Simulation summary

Task: estimate the DD-r²SCAN result for interstitial Pt in alpha-Al2O3 in R-3c (net spin 1 μB at charge -1 and 0 μB at charge -2, in a metastable form at charge -1) (remark: one charge is never the lowest (negative U); such values missed their lab check).
Answer: reorganisation energy λ for q = -1, starting at the q = -2 equilibrium geometry 1.90 eV and reorganisation energy λ for q = -2, starting at the q = -1 equilibrium geometry 2.62 eV

Task: estimate the HISS result for Mg<sub>Si</sub>–Si<sub>N</sub> in β-N<sub>4</sub>Si<sub>3</sub> in P6<sub>3</sub>/m, hexagonal (3-fold Si-coordinated N site, mean distance 1.73 Å, total magnetic moment 1 μB for q = 0 and 0 μB for q = -1, metastable configuration for q = -1) (remark: such values missed their lab check).
Answer: reorganisation energy λ for q = 0, starting at the q = -1 equilibrium geometry 0.92 eV, Huang–Rhys factor in charge state 0, starting from the geometry of charge state -1 18, effective phonon energy ħΩ in charge state 0, along the 0/-1 configuration coordinate 45 meV, reorganisation energy λ for q = -1, starting at the q = 0 equilibrium geometry 0.92 eV, Huang–Rhys factor in charge state -1, starting from the geometry of charge state 0 17 and effective phonon energy ħΩ in charge state -1, along the 0/-1 configuration coordinate 46 meV

Task: estimate the HISS result for Al<sub>Hf</sub>–Al<sub>Hf</sub> in monoclinic HfO<sub>2</sub> in P2<sub>1</sub>/c, monoclinic (spin state with total moment 1 μB for defect charge -1 and 0 μB for defect charge -2, metastable form of the defect at charge -2) (remark: one charge is never the lowest (negative U); such values missed their lab check).
Answer: reorganisation energy λ for q = -1, starting at the q = -2 equilibrium geometry 1.51 eV and reorganisation energy λ for q = -2, starting at the q = -1 equilibrium geometry 2.13 eV

Q: What does DD-r²SCAN give for C<sub>O</sub>–V<sub>O</sub> in quartz (O<sub>2</sub>Si) in P3<sub>2</sub>21, trigonal (total magnetization (μB): 1 for q = +1, 2 for q = 0) (remark: the spin is unsure; a lower electronic state was found; such values missed their lab check)?
A: The reorganisation energy λ for q = +1, starting at the q = 0 equilibrium geometry is 2.36 eV, the Huang–Rhys factor in charge state +1, starting from the geometry of charge state 0 is 62, the effective phonon energy ħΩ in charge state +1, along the +1/0 configuration coordinate is 34 meV, the reorganisation energy λ for q = 0, starting at the q = +1 equilibrium geometry is 3.06 eV, the Huang–Rhys factor in charge state 0, starting from the geometry of charge state +1 is 60 and the effective phonon energy ħΩ in charge state 0, along the +1/0 configuration coordinate is 48 meV.

Task: estimate the HISS result for the Na<sub>In</sub> defect in zinc-blende InP (total magnetization (μB): 0 for q = 0, 1 for q = -1) (remark: the spin is unsure; from an extrapolated curve; such values missed their lab check).
Answer: reorganisation energy λ for q = 0, starting at the q = -1 equilibrium geometry 1.43 eV

Task: estimate the hybrid DFT (HSE06) result for Bi<sub>Si</sub>–Si<sub>i</sub> in diamond cubic Si in Fd-3m, cubic (spin state with total moment 1 μB for defect charge +2 and 0 μB for defect charge +1, metastable form of the defect at charge +2) (remark: one charge is never the lowest (negative U); the pair isn't bound at some charges; such values missed their lab check).
Answer: reorganisation energy λ for q = +2, starting at the q = +1 equilibrium geometry 0.28 eV and reorganisation energy λ for q = +1, starting at the q = +2 equilibrium geometry 0.50 eV

Task: estimate the HISS result for Sn on Ga's site next to interstitial H in wurtzite GaN in P63mc (net spin 1 μB at charge +1 and 0 μB at charge 0, in a metastable form at charge 0) (remark: one charge is never the lowest (negative U); such values missed their lab check).
Answer: reorganisation energy λ for q = +1, starting at the q = 0 equilibrium geometry 0.86 eV, Huang–Rhys factor in charge state +1, starting from the geometry of charge state 0 21, effective phonon energy ħΩ in charge state +1, along the +1/0 configuration coordinate 37 meV, reorganisation energy λ for q = 0, starting at the q = +1 equilibrium geometry 0.92 eV, Huang–Rhys factor in charge state 0, starting from the geometry of charge state +1 21 and effective phonon energy ħΩ in charge state 0, along the +1/0 configuration coordinate 39 meV

Q: What does DFT (r2SCAN) give for Mg<sub>Si</sub>–Si<sub>C</sub> in 4H-CSi (kk configuration on the C and Si sublattices, M = 1 μ_B (q = +1) and 0 μ_B (q = 0), metastable structure at q = +1) (remark: one charge is never the lowest (negative U); such values missed their lab check)?
A: The reorganisation energy λ for q = +1, starting at the q = 0 equilibrium geometry is 0.18 eV, the Huang–Rhys factor in charge state +1, starting from the geometry of charge state 0 is 3.0, the effective phonon energy ħΩ in charge state +1, along the +1/0 configuration coordinate is 41 meV, the reorganisation energy λ for q = 0, starting at the q = +1 equilibrium geometry is 0.21 eV, the Huang–Rhys factor in charge state 0, starting from the geometry of charge state +1 is 3.4 and the effective phonon energy ħΩ in charge state 0, along the +1/0 configuration coordinate is 46 meV.